Calculated properties

According to rSCAN, CoCuAl2 (space group P-6m2, no. 187) has a volume of 12.7 Å³/atom.